DFT results

## surface-fluorinated ($\bar{1}$11)-oriented monoclinic HfO$_2$ (fluorine areal density 18.3 nm⁻²), surface F atom (bonded to Hf; 0.5 Å below the adsorbate-free surface's top heavy atom) beside intact adsorbed EtOH, adsorption density 0.76 nm⁻²
PBEsol ΔSCF on r2SCAN+rVV10 geometries results
remark: its lab check passed, but had no case like this; the surface is metastable, as it has a lower form; a bond of the surface opens
E$_B$(F 1s) (adsorbate-free surface E$_{vac}$ = 0, calibrated to one experimental line): 691.07 eV

## dissociation of adsorbed Hf(NH$_2$)Br into adsorbed Hf(NH$_2$) and Br on the Hf/N-terminated HfN(100) surface
optB88-vdW//rev-vdW-DF2 results
remark: this method puts whole depositions too far uphill; the program warned about an electronic state
ΔE of reaction with adsorbates at infinite separation: 0.93 eV

## gas-phase reaction CdMe2 + NH3 → CdMe(NH2) + CH4
ωB97M-V//PBE0-D3(BJ) results
remark: not checked against measurements; a structure keeps a stray imaginary mode; the barrier from the reactants' complex may be much higher
enthalpy of activation at 298 K (one step, relative to separated reactants): 121.5 kJ mol⁻¹
one-step Gibbs free energy barrier at 298 K and 1 bar relative to the separated reactants: 157 kJ mol⁻¹
one-step Gibbs free energy barrier at 500 K and 1 bar relative to the separated reactants: 182 kJ mol⁻¹
one-step Gibbs free energy barrier at 700 K and 1 bar relative to the separated reactants: 207 kJ mol⁻¹

## Ru(0001) bearing 1.0 terrace F per nm², etch step *RuOF + *F → RuOF2(g) (the Ru is an adatom, and takes F from the terrace), surface area of 1.01 nm² per cell
r2SCAN+rVV10 results
net Bader charge on the reacting F atom at the saddle point: -0.67 e

## dissociation of adsorbed CO into adsorbed C and O atoms on the Al/Sc-terminated Al$_3$Sc(111) surface
r2SCAN+rVV10//rev-vdW-DF2 results
remark: not checked against measurements; an adsorbed atom has sunk below the surface
ΔE of reaction with adsorbates at infinite separation: -2.68 eV

## ZrCo$_3$B$_2$ (R$\bar{3}$m), cell and coordinates from the r²SCAN meta-GGA
HSE06 + Boltzmann transport with a constant mean free path results
remark: the same calculation in r2SCAN missed its lab check; so anisotropic that a polycrystal's value can lie far from the mean
Hall carrier density at 295 K from the absolute value of the average Hall coefficient: 3.18 ×10²² cm⁻³
μ$_{Hall}$/ℓ (T = 295 K, MFP ℓ in nm): 1.12 cm²/(V s)

## aluminium (Fm$\bar{3}$m), one-dimensional strain normal to (100), laterally clamped
DFT (PBEsol) results
remark: not checked against measurements; in r2SCAN an instability sets in before the peak
σ$_{ideal}$ (uniaxial strain, first true-stress peak): 13.2 GPa
nominal tensile strain at the stress maximum: 33 %

## CuCl + SiH$_2$Cl$_2$ → CuH + SiHCl$_3$ (gas-phase ligand exchange)
PW6B95-D3(BJ)//ωB97X-D3(BJ) results
remark: not checked against measurements
ΔH$_r$(T = 298 K): 25.6 kJ mol⁻¹

## RuAl(110) (clean surface), intact adsorbed MoOCl4, adsorption density 1.00 nm⁻²
r2SCAN on r2SCAN+rVV10 geometries results
remark: at best metastable, as a reacted form is lower
work function after adsorption: 5.44 eV

## V_O with added N near the a-Al$_2$O$_3$/a-InGaZnO$_4$ interface, 6.4 Å from interface 1 on the amorphous InGaZnO$_4$ side
HISS results
remark: one site in one model; the defect moves or rebonds away from this site; a lower structure may be missing; the passivant doesn't stay bonded at the defect; includes a wider rearrangement of the stack; not checked against measurements
N binding energy with E$_F$ at the valence band edge of a-InGaZnO$_4$ (free-atom reference, positive = bound): 6.41 eV

## amorphous gallium zinc oxide with an atomic Ga:Zn ratio of 1:5, O atom (neighbours Ga at 1.84 Å (which has 3 O), Zn at 1.98 Å (4 O), Zn at 2.01 Å (4 O), Zn at 2.26 Å (5 O); 2.86 Å from the defect) at an O vacancy (charge 0; the missing O was bonded to 2 Ga and 1 Zn; nearest metals Ga at 1.4 Å, Ga at 1.6 Å, Zn at 1.7 Å, Zn at 3.3 Å and Zn at 3.4 Å)
HSE06 on r2SCAN geometries results
remark: such values missed their lab check; a learned potential made the glass
nuclear quadrupole coupling constant C_Q of ¹⁷O: 3.73 MHz
quadrupole asymmetry parameter η: 0.24

## gaseous CF3I, name: trifluoroiodomethane
r2SCAN-D4//ωB97X-D3(BJ) results
adiabatic ionisation energy: 10.05 eV

## ZrC (Fm-3m), H trapped at a vacancy of Zr, H next to 5 Zr, host C displaced off the lattice sites
DFT (r2SCAN) results
remark: not checked against measurements; the lone vacancy reconstructs, with host C displaced off the lattice sites
ZPE-uncorrected E$_{bind}$(H_i–vacancy) with attraction taken as positive: 1.75 eV
E$_{bind}$(H_i–vacancy) incl. ZPE (attraction positive): 1.90 eV

## reduced-density amorphous InGaZnO$_4$ (ρ = 5.24 g cm⁻³), O atom (bonded to 1 In and 2 Ga; 2.97 Å from the defect) at an O vacancy holding one H (charge +1; as H on metal; the missing O was bonded to 2 Ga and 2 Zn; nearest metals Ga at 1.8 Å, Ga at 1.9 Å, Zn at 2.6 Å, Zn at 3.3 Å and Zn at 3.6 Å)
DFT (r2SCAN) results
remark: such values missed their lab check; a learned potential made the glass
nuclear quadrupole coupling constant C_Q of ¹⁷O: 5.04 MHz
quadrupole asymmetry parameter η: 0.42

## gaseous CF3CO, name: trifluoroacetyl radical
ωB97M-V//ωB97X-D3(BJ) results
remark: not checked against measurements
vertical ionisation energy (VIE): 10.00 eV
electron affinity at the fixed neutral geometry: 0.99 eV
vertical detachment energy of the anion: 2.08 eV

## MoP (P-6m2), dissolved Co, rich limits set by the pure elements or spontaneous vacancies, ignoring other compounds
PBEsol on r2SCAN geometries results
remark: the same calculation in r2SCAN missed its lab check
equilibrium E$_a$ for Mo-vacancy-assisted diffusion from the ground-state site, Mo-rich: 6.21 eV
P-rich equilibrium activation enthalpy of diffusion via V_Mo, with its most stable site as the zero of energy: 4.69 eV

## V_O with added N near the a-Al$_2$O$_3$/a-In$_3$GaZn$_2$O$_8$ interface, 2.6 Å from interface 1 on the amorphous In$_3$GaZn$_2$O$_8$ side
hybrid DFT (HSE06) results
remark: one site in one model; this method missed its lab check
isotropic 14N hyperfine parameter at the most spin-polarized atom in charge state 0: 20.7 MHz

## initially bare bixbyite In2O3(111), after replacing 3.4 O per nm² by S, reaction O(surface) + 1/2 S2(g) → S(surface) + 1/2 O2(g), surface area of 1.78 nm² per cell
HSE06//r2SCAN+rVV10 results
remark: not checked against measurements
cumulative average reaction energy up to this coverage, starting from zero: 0.38 eV

## fcc Rh(111) with one adsorbed Ta atom per cell, 100 Å² surface cell
PBEsol + Boltzmann transport results
remark: the same calculation in r2SCAN missed its lab check
diffusivity of surface scattering, 1 - p (0 if perfectly specular): 0.790
excess resistivity × film thickness per surface, thick-film limit: 4.13 μΩ cm nm
diffuse scattering cross section per defect: 16.8 Å²
defect-induced increase in the resistivity-thickness product, scaled to a defect density of 1 nm⁻²: 0.88 μΩ cm nm

## gaseous NEtMe, name: ethylmethylaminyl radical
ωB97M-V//ωB97X-D3(BJ) results
positive-ion energy change on relaxing from the neutral's geometry (ion undergoes rearrangement): -4.20 eV
ΔE for anion relaxation from the neutral equilibrium structure: -0.12 eV

## Pt(111)/a-HfO$_2$/Pt(111), model's 45 Pt atoms bonded to twelve Pt in the electrode in a stack
PBEsol on r2SCAN geometries results
remark: atoms' shifts narrowly missed their lab check; one small model of the interface; the stack has a lower, rebuilt form
average initial-state Pt 4f core-electron binding energy shift (ΔCEBE) from the mean line in the electrode interior: -0.04 eV
minimum initial-state Pt 4f binding energy minus the mean value inside the electrode: -0.18 eV
maximum initial-state ΔE$_B$(Pt 4f) relative to the mean E$_B$ inside the electrode: 0.06 eV

## formation of C* and OH* from CH* and O* on the Ir(211) facet
rev-vdW-DF2 results
remark: not checked against measurements
ΔE of reaction with adsorbates at infinite separation: 0.34 eV

## pristine Cu(111), tetrakis(dimethylamido)molybdenum adsorbed, A = 0.88 nm² per cell
r2SCAN+rVV10 results
remark: crowded by its periodic images
energy of molecular adsorption, with negative values meaning bound: -1.84 eV

## amorphous In-Ga oxide (In:Ga = 2:1), Ga atom (bonded to 4 O at 1.84 to 1.91 Å), defect-free, quenched sample 1
DFT (r2SCAN) results
remark: such values missed their lab check; a learned potential made the glass
C_Q (e²qQ/h) of ⁷¹Ga: 18.3 MHz
quadrupole asymmetry parameter η: 0.43

## tetragonal lead(II) titanate, chlorine interstitial (Cl$_{i}$)
DD-RSH-CAM results
remark: a lower state may be missing; the guest may have taken a host atom's site; a further charge may be stable; this method missed its lab check
lowest stable charge state: -1 e

## polar orthorhombic (Pca21) HfO2 with Sr on 3.12% of the cation sites and compensating vacancies on 1.56% of the O sites, (001) film at -1% biaxial strain, one quasi-random Hf31SrO63 cell, uniform polarization reversal with the polar and spacer layers swapping roles
DFT (r2SCAN) results
remark: not checked against measurements
polarization switching barrier: 82.6 meV per formula unit
ΔE(reversed − initial), same dopant site occupancy: 24.0 meV per formula unit
P$_s$ along c (ΔP/2): 50.9 μC/cm2

## Co substituting for Cu at the (112)[1$\bar{1}$0] symmetric tilt grain boundary in θ-CuAl$_2$, solute coverage 1.21 atoms/nm²
DFT (r2SCAN) results
remark: may include another fault beside the boundary; a lower structure may exist
nearest-neighbor Co-Al distance (shortest): 2.38 Å
nearest-neighbor Co-Cu distance (shortest): 2.54 Å
Δδ$_n$ (normal expansion, relative to clean GB): -0.03 Å

## dissociation of adsorbed CH$_2$CH into adsorbed CH$_2$C and H on the Al/Ni-terminated NiAl(110) surface
harmonic transition-state theory on RPBE//rev-vdW-DF2 results
log10(k$_1$/s⁻¹), forward step, T = 200 °C: 8.4
log10(k$_1$/s⁻¹), forward step, T = 300 °C: 9.2
log10(k$_1$/s⁻¹), forward step, T = 400 °C: 9.9
log10 of the reverse rate constant in s⁻¹ at 300 °C, per site at unit coverages: 7.7

## amorphous SiO$_2$ with a methylated surface, used as a model of SiOCH, having 2.8 Si-CH$_3$ and 1.4 OH per square nanometer, reaction O-H* + AlMe3 → O-AlMe2* + CH4 (AlMe3 = trimethylaluminium), A = 1.45 nm² per cell
ωB97M-V//r2SCAN+rVV10 results
remark: r2SCAN+rVV10 missed its lab check on barriers; one patch of a glass that a learned potential made; the slab may have a lower form
activation barrier relative to the adsorbed state: 0.53 eV
saddle-point energy relative to the isolated reactants: -0.48 eV

## the second transition state in the aqueous oxidation of the Ge-Ge bond of Ge(GeH3)3-GeH3 (a cluster model of germanium) by HO2⁻, 3 further explicit waters, etchant at 1 mol/L, multistep oxidation; at this point: Ge-O forms and O-O breaks
B3LYP-D4/C-PCM results
d(Ge–Ge) for the bond to the leaving group: 3.108 Å
modulus of the imaginary frequency ω$_i$: 415 cm⁻¹
interatomic distance r(Ge-O) for the developing bond: 2.734 Å
entering group–reaction centre–leaving group angle: 37 °

## pristine Mo(110), reaction Mo(NMe2)4 → C8H23MoN4* + H* (by C-H scission; Mo(NMe2)4 = tetrakis(dimethylamido)molybdenum) at a full inhibitor layer of acetic acid (bound by AcOH → C2H3O* + O* + ½ H2; 3.9 per nm²), A = 1.54 nm² per cell
r2SCAN+rVV10 results
remark: an unconfirmed saddle
C–H distance of the forming or breaking bond in the activated complex: 1.69 Å
H–Mo distance of the forming or breaking bond in the activated complex: 2.12 Å
C–Mo distance of the forming or breaking bond in the activated complex: 3.23 Å

## zircon-type hafnium(IV) silicate, nitrogen–vacancy defect pair (NO–VO), charge +2, spin 1/2, about Cs symmetry, nucleus: N with 1 Si at 1.77 Å and 2 Hf at 2.20 to 2.26 Å, part of the defect and with the most spin
hybrid DFT (HSE06) results
nitrogen-14 hyperfine interaction tensor eigenvalue closest to zero: -12.9 MHz
intermediate-magnitude principal value of the ¹⁴N hyperfine tensor: -14.0 MHz
largest-magnitude principal value of the ¹⁴N hyperfine tensor: 105 MHz
core spin-polarisation contribution to the ¹⁴N Fermi contact term: -39.6 MHz